Calculated properties

Q: What does DFT (r2SCAN) give for Na₅FeS₄ [I4̄2m]?
A: The net magnetic moment μ is 0.00 μB/atom.

Q: What does DFT (r2SCAN) give for SmAgPb [P6₃mc] (remark: 4f moments left out)?
A: The net magnetic moment μ is 0.00 μB/atom.

Task: estimate the DFT (r2SCAN) result for Rb3La2AuO4 [R-3m].
Answer: net magnetic moment μ 0.00 μB/atom

Task: estimate the r2SCAN+U result for YbCr(BO₃)₂ [R3̄].
Answer: net magnetic moment μ 0.20 μB/atom